Computed values

The point defect Al_Ga in Sc3Rh4Ga in R-3m, No. 166 (substitution level 1/4) was studied in DFT (r2SCAN), where its energy of substitution equals -0.5 eV.